Computed values

| formula | case | method | remark | result |
|---|---|---|---|---|
| CH3OH adsorbed on Rh(111) precovered with 1.3 hfac per nm² | 1.57 nm² cell, hfac: hexafluoroacetylacetonate | rev-vdW-DF2 | this method missed its lab check on clean surfaces | adsorption energy, with more negative values meaning stronger binding -1.16 eV |
| SiH(CH3)3 adsorbed on Ru(0001) precovered with 2.5 acac per nm² | 1.59 nm² cell, acac: acetylacetonate | rev-vdW-DF2 | this method missed its lab check on clean surfaces | adsorption energy, with more negative values meaning stronger binding -0.45 eV |
| Ti(OiPr)4 adsorbed on chlorinated monoclinic HfO2(-111), with 2.3 terminal Cl and 6.9 bridging Cl per nm² | intact molecule, surface coverage 0.57 nm^-2 | HSE06-D3//r²SCAN+rVV10 | not checked against measurements | E_ad (negative values indicate attraction to the surface) -1.18 eV |
| CH3 on CH2CHCH2-precovered Mo(321) (2.7 CH2CHCH2/nm²) | A = 1.11 nm² | rev-vdW-DF2 | this method missed its lab check on clean surfaces | adsorption energy, with more negative values meaning stronger binding -2.50 eV; adsorption energy penalty vs. the clean surface (positive = weaker binding) 0.32 eV |
| atomic Cl adsorbed on Si-terminated CoSi2(111) precovered with 4.0 (Cp) per nm² | 1.49 nm² cell | r²SCAN+rVV10//rev-vdW-DF2 | the same calculation in rev-vdW-DF2 missed its lab check on clean surfaces; the surface itself rearranges; the layer rearranges into a lower form than its reference | adsorption energy, with more negative values meaning stronger binding -3.47 eV |
| BCl3 on GaN(0001) where there are three F to every four outermost Ga atoms | intact molecule, surface coverage 0.95 nm^-2 | ωB97M-V//r²SCAN+rVV10 | not checked against measurements; the slab has an unscreened polarization field; a bond of the surface opens | E_ad (negative values indicate attraction to the surface) -1.95 eV |
| H2* on F-precovered Ir(211), 14.6 F nm⁻² | A = 1.09 nm² | optB88-vdW//rev-vdW-DF2 | the same calculation in rev-vdW-DF2 missed its lab check on clean surfaces; the layer has a lower arrangement that the search missed | adsorption energy, with more negative values meaning stronger binding -0.09 eV |